Calculated properties

SiH<sub>2</sub>Cl on Si-terminated Mo<sub>3</sub>Si(110) with 14.8 F atoms per nm² preadsorbed, cell cross-section 1.35 nm^2; rev-vdW-DF2 (remark: the surface itself rearranges; the layer rearranges into a lower form than its reference; the layer has a lower arrangement that the search missed; may include a further rebuilding of the surface); net Bader charge of the adsorbate -0.05 e; work function shift upon adsorption -0.19 eV; harmonic ν<sub>max</sub> of the adsorbate 2222 cm^-1
all-amorphous Al<sub>2</sub>O<sub>3</sub>-on-InGaZn<sub>4</sub>O<sub>7</sub> stack, O atom (bonded to 2 Al at 1.78 to 1.92 Å and 2 Zn at 2.02 to 2.15 Å; 2.7 Å from the defect's centre; 0.2 Å into the amorphous Al2O3 from the interface) at an O vacancy with added F (charge +1; 2.1 Å into the amorphous Al2O3 from the interface) in a stack; HSE06 (remark: one small model of the interface); ground-state IAO charge of O -1.05 e
clean Ge(001)-2×1, reaction GeH3SiH3(g) → GeH2SiH3* + H* (dissociative adsorption) at the two atoms of one dimer (bare Ge and bare Ge), 2.56 nm² cell; transition-state theory on HSE06-D3(BJ)//r2SCAN+rVV10 (remark: r2SCAN+rVV10 missed its lab check on barriers); log10 of the reaction rate per free site in s⁻¹ from the gas at 1 Torr and 300 °C 2.1; log10 of the reaction rate per free site in s⁻¹ from the gas at 1 Torr and 400 °C 2.0; log10 of the reaction rate per free site in s⁻¹ from the gas at 1 Torr and 500 °C 1.9; log10 of the rate coefficient in s⁻¹ for crossing the barrier out of the adsorbed state at 300 °C 6.8; log10 of the rate coefficient in s⁻¹ for crossing the barrier out of the adsorbed state at 400 °C 7.6; log10 of the rate coefficient in s⁻¹ for crossing the barrier out of the adsorbed state at 500 °C 8.2
reaction Ni(dmap)2* → Ni(CH3N(CH3)CH2C(CH3)O)(dmap)* + H* on Al/Ni-terminated NiAl(110) precovered with 7.3 CH3 per nm², 1.64 nm² cell, dmap: 1-dimethylamino-2-propoxide; rev-vdW-DF2 (remark: this method missed its lab check on clean surfaces' barriers; it binds differently on the clean surface); E<sub>TS</sub>(covered) − E<sub>TS</sub>(clean), both relative to the gas phase 1.31 eV
amorphous In-Ga-Zn-O (In:Ga:Zn = 3:1:1), O atom (bonded to 3 In and 1 Zn; 3.17 Å from the defect) at interstitial H (charge -1; as a hydroxyl; nearest metals Zn at 2.3 Å, In at 2.4 Å, In at 2.5 Å, In at 3.0 Å and In at 3.2 Å); r2SCAN (remark: such values missed their lab check; a learned potential made the glass; it may ionize in a larger cell; metals trap two of the electrons, and in HSE06 such forms are almost never as stable as charge +1; the sign means little, as η is near 1); nuclear quadrupole coupling constant C_Q of ¹⁷O -2.12 MHz; asymmetry parameter η of the electric field gradient tensor 0.91
a Si vacancy near the interface of Si4O5N2 on Si(001), 1.0 Å into the Si from interface 1, at a site bonded to 1 O + 3 Si, Fermi level at the VBM of Si, against Si; HISS (remark: one site in one model; not checked against measurements); E<sub>f</sub> (q = +1) 2.79 eV; E<sub>f</sub> (q = 0) 3.49 eV
wurtzite aluminium nitride, defect pair of a boron substitutional on aluminum and a boron substitutional on aluminum, charge +1, spin 1/2, about C1 symmetry, nucleus: Al with 4 N at 1.87 to 1.94 Å, 1.94 Å from the atom with the most spin; PBEsol on HSE06 geometries; ²⁷Al C<sub>Q</sub> 5.06 MHz; integrated spin magnetization in the atom's Voronoi volume 0.002 electrons
ferroelectric orthorhombic hafnium(IV) oxide, defect pair of a carbon substitutional on oxygen and a carbon substitutional on oxygen, charge -1, spin 1/2, on the O site with 4 Hf at a mean 2.18 Å and the O site with 4 Hf at a mean 2.18 Å, about C1 symmetry, nucleus: C with 1 C at 1.48 Å and 4 Hf at 2.18 to 2.52 Å, part of the defect and with the most spin; PBEsol on HSE06 geometries (remark: the electron may be partly the host's own); isotropic HFCC for ¹³C 21.2 MHz; ¹³C anisotropic hyperfine parameter b (A∥ = a + 2b) 32.7 MHz; integrated spin magnetization in the atom's Voronoi volume 0.365 electrons